Simulation summary

DFT-HSE06 run on Na3Bi, (10-10)-oriented film, about 9 Å thick, with Li for the outermost Na finished: ionization potential = 3.6 eV